Computed values

Task: estimate the HISS result for a regular In–O bond near the a-SiO2/a-InGaZnO4 interface (model 2) (0.4 Å into the amorphous SiO2 from interface 1, total charge 0, reaction: In-O + HF → In-F + H-O) (remark: one path at one site in one model; the bonds that change differ from those named; not checked against measurements).
Answer: E_TS − E_IS 1.53 eV, energy of the transition state relative to the final state 0.11 eV and E_FS − E_IS 1.42 eV